tetragonal AgCdHgGaTe4 [I-4]; LDA; transverse elastic wave velocity in the polycrystal 1.606 km s⁻¹; Debye temperature from elastic wave velocities 170.1 K
cubic TlInPd2F6 [Fm-3m]; LDA; transverse elastic wave velocity in the polycrystal 1.657 km s⁻¹; Debye temperature from elastic wave velocities 228.8 K
rhombohedral SrCa3P2 [R-3m]; HSE06+D3(BJ); transverse elastic wave velocity in the polycrystal 2.386 km s⁻¹; Debye temperature from elastic wave velocities 243.0 K
triclinic Hg4Zn4Se3S5 [P1]; MACE-MPA-0 (machine-learned potential); transverse elastic wave velocity in the polycrystal 1.771 km s⁻¹; Debye temperature from elastic wave velocities 203.4 K